Calculated properties

When Li4UO5 (space group I4/m) is calculated with r²SCAN, of the electrons alone, at long wavelengths, the refractive index anisotropy (Δn) is 0.061 and the refraction index is 2.000.
We ran r²SCAN+rVV10 on orthorhombic Ca₂SbTe₄Tl (space group #65) and found that its minimum optical vibrational frequency is 38 cm⁻¹ and its highest Γ-point phonon frequency including LO–TO splitting is 196 cm⁻¹.
When trigonal AsNa₈Pd₃ (space group #156) (no spin) is calculated with DFT (r2SCAN), the calculated energy gap is 0.00 eV.
We ran DFT (PBEsol) on cubic CuScSn (space group #216) and found that its electrical resistivity at 300 K is 29.7 micro-ohm cm.
We ran r²SCAN+rVV10 on MgF2 (space group I41/amd) and found that its εs is 4.3. Experiment gives MgF2 (P42/mnm) a static permittivity of 5.5.
We ran DFT (r2SCAN) on tetragonal AlIr₃Sc₂Zr₄ (space group #127) and found that its ΔEf is -0.69 eV atom⁻¹.
When tetragonal HgTi₂Zr (space group #131) (wavelength: 633, thickness: 10) is calculated with PBEsol, from the optical spectrum, the intraband plasma frequency is 3.14 eV.
When cubic BeCuSi (space group #216) is calculated with a learned potential, on a structure that the potential relaxed and DFT didn't, the equilibrium volume V0 from ML force field relaxation only (no DFT relaxation) is 12.11 Å^3/atom, the energy of formation ΔEf from a machine-learned interatomic potential at the geometry optimized with that potential rather than DFT is 0.156 eV atom⁻¹ and the MLIP energy above competing phases (MLIP-relaxed structure, no DFT relaxation) is 222 meV per atom.
When Dy3BiGe3S12 (space group P1) is calculated with DFT (r2SCAN), the ΔEf is -1.18 eV atom⁻¹.
We ran DFT (r2SCAN) on monoclinic Ca₂O₆SnTi (space group #14) and found that its calculated Kane parameter Ep for the transition across the lowest direct bandgap is 0.62 eV.
We ran DFT (r2SCAN) on tetragonal BaSi₂Zn₂ (space group #139) and found that its electrical resistivity of a square nanowire 8 nm wide at room temperature (r2SCAN) is 53.0 micro-ohm cm.
We ran r²SCAN+D4 on triclinic H₅Se₈Ti₃ (space group #2) and found that its ρ is 4.05 g/cc, its energy relative to competing phases is 66 meV per atom and its electronic DOS g(EF) is 0.29 per eV per atom.